When PbTe (Fm-3m) is measured, the refractive index is 5.66 (at 10000 nm, 300 K). When PbTe (cubic, Fm-3m) is measured, the electronic permittivity is 33. Calculations on lead(II) telluride (PbTe) in Cmcm with r2SCAN shifted to the HSE06 gap + SOC yield a long-wavelength refractive index of 5.03, an electronic part of the relative permittivity (ε<sub>el</sub>) of 25.3, an optical constant n at 589 nm of 4.65, a long-wavelength Δn of 1.529, an optical anisotropy Δn (589 nm) of 0.436 and a threshold energy for direct absorption of 1 per micrometer of 0.72 eV.

Calculations on MnSc2SnO6 in R3 with r2SCAN+U shifted to the HSE06 gap yield a long-wavelength refractive index of 2.00, an electronic part of the relative permittivity (ε<sub>el</sub>) of 4.00, an optical constant n at 589 nm of 2.04, a long-wavelength Δn of 0.048, an optical anisotropy Δn (589 nm) of 0.051 and a V<sub>d</sub> of 32.

With r2SCAN shifted to the HSE06 gap, we obtain for Cs<sub>2</sub>Li<sub>3</sub>GaO<sub>4</sub> in Ibam a long-wavelength refractive index of 1.77, an electronic part of the relative permittivity (ε<sub>el</sub>) of 3.13, an optical constant n at 589 nm of 1.80, a long-wavelength Δn of 0.014, an optical anisotropy Δn (589 nm) of 0.019 and a V<sub>d</sub> of 41.

With r2SCAN shifted to the HSE06 gap + SOC, we obtain for RbPb<sub>3</sub>Cl<sub>7</sub> in C2/m a long-wavelength refractive index of 2.06, an electronic part of the relative permittivity (ε<sub>el</sub>) of 4.26, an optical constant n at 589 nm of 2.16, a long-wavelength Δn of 0.105, an optical anisotropy Δn (589 nm) of 0.137 and a V<sub>d</sub> of 14.

With r2SCAN+rVV10 shifted to the HSE06 gap, we obtain for NaPb<sub>2</sub>AcSe<sub>4</sub> in I4/mmm a long-wavelength refractive index of 3.21, an electronic part of the relative permittivity (ε<sub>el</sub>) of 10.3, an optical constant n at 589 nm of 4.12, a long-wavelength Δn of 0.067, an optical anisotropy Δn (589 nm) of 0.102 and a threshold energy for direct absorption of 1 per micrometer of 1.44 eV.

Calculations on RaSrF4 in I41/amd with r2SCAN shifted to the HSE06 gap + SOC yield a long-wavelength refractive index of 1.50, an electronic part of the relative permittivity (ε<sub>el</sub>) of 2.25, an optical constant n at 589 nm of 1.51, a long-wavelength Δn of 0.000, an optical anisotropy Δn (589 nm) of 0.000 and a V<sub>d</sub> of 94.

With r2SCAN shifted to the HSE06 gap, we obtain for Mg2GeSe4 in Pnma a long-wavelength refractive index of 2.45, an electronic part of the relative permittivity (ε<sub>el</sub>) of 6.01, an optical constant n at 589 nm of 2.62, a long-wavelength Δn of 0.152, an optical anisotropy Δn (589 nm) of 0.186 and a threshold energy for direct absorption of 1 per micrometer of 2.84 eV.

With r2SCAN shifted to the HSE06 gap, we obtain for CsAg<sub>2</sub>F<sub>6</sub> in R-3 a long-wavelength refractive index of 2.43, an electronic part of the relative permittivity (ε<sub>el</sub>) of 5.92, an optical constant n at 589 nm of 0.71, a long-wavelength Δn of 0.905, an optical anisotropy Δn (589 nm) of 1.148 and a threshold energy for direct absorption of 1 per micrometer of 1.29 eV.

Calculations on CsPrW<sub>2</sub>O<sub>8</sub> in C2/c with r2SCAN shifted to the HSE06 gap yield a long-wavelength refractive index of 2.06, an electronic part of the relative permittivity (ε<sub>el</sub>) of 4.24, an optical constant n at 589 nm of 2.11, a long-wavelength Δn of 0.048, an optical anisotropy Δn (589 nm) of 0.051 and a V<sub>d</sub> of 32.

With r2SCAN+rVV10 shifted to the HSE06 gap, we obtain for K<sub>3</sub>Tm<sub>2</sub>BiSe<sub>6</sub> in C2/m a long-wavelength refractive index of 2.47, an electronic part of the relative permittivity (ε<sub>el</sub>) of 6.09, an optical constant n at 589 nm of 2.66, a long-wavelength Δn of 0.175, an optical anisotropy Δn (589 nm) of 0.238 and a V<sub>d</sub> of 9.9.

With r2SCAN+rVV10 shifted to the HSE06 gap, we obtain for C<sub>15</sub>H<sub>20</sub>O<sub>2</sub> in Cc a long-wavelength refractive index of 1.64, an electronic part of the relative permittivity (ε<sub>el</sub>) of 2.70, an optical constant n at 589 nm of 1.67, a long-wavelength Δn of 0.123, an optical anisotropy Δn (589 nm) of 0.139 and a V<sub>d</sub> of 35.

With r2SCAN shifted to the HSE06 gap, we obtain for ThPtSn in F-43m a long-wavelength refractive index of 4.39, an electronic part of the relative permittivity (ε<sub>el</sub>) of 19.3, an optical constant n at 589 nm of 4.91, a threshold energy for direct absorption of 1 per micrometer of 1.33 eV, a computed absorption edge offset above E<sub>g</sub> of 0.27 eV and a threshold energy for direct absorption of 10 per micrometer of 1.56 eV.

With r2SCAN shifted to the HSE06 gap, we obtain for lanthanum selenate (La<sub>2</sub>(SeO<sub>4</sub>)<sub>3</sub>) in R-3c a long-wavelength refractive index of 1.56, an electronic part of the relative permittivity (ε<sub>el</sub>) of 2.42, an optical constant n at 589 nm of 1.57, a long-wavelength Δn of 0.002, an optical anisotropy Δn (589 nm) of 0.002 and a V<sub>d</sub> of 50.

With r2SCAN+rVV10 shifted to the HSE06 gap, we obtain for C<sub>12</sub>H<sub>8</sub>Cl<sub>2</sub>N<sub>4</sub>Pd in P2<sub>1</sub>/c a long-wavelength refractive index of 1.83, an electronic part of the relative permittivity (ε<sub>el</sub>) of 3.35, an optical constant n at 589 nm of 1.89, a long-wavelength Δn of 0.388, an optical anisotropy Δn (589 nm) of 0.445 and a V<sub>d</sub> of 17.

Calculations on Bi<sub>2</sub>CdCoO<sub>6</sub> in P1 with r2SCAN+U shifted to the HSE06 gap yield a long-wavelength refractive index of 2.49, an electronic part of the relative permittivity (ε<sub>el</sub>) of 6.22, an optical constant n at 589 nm of 3.51, a long-wavelength Δn of 0.092, an optical anisotropy Δn (589 nm) of 0.539 and a threshold energy for direct absorption of 1 per micrometer of 2.02 eV.

Calculations on spinel cobalt rhodite with r2SCAN+U shifted to the HSE06 gap yield a long-wavelength refractive index of 2.53, an electronic part of the relative permittivity (ε<sub>el</sub>) of 6.42, an optical constant n at 589 nm of 2.72, a threshold energy for direct absorption of 1 per micrometer of 2.75 eV, a computed absorption edge offset above E<sub>g</sub> of 0.03 eV and a threshold energy for direct absorption of 10 per micrometer of 2.90 eV.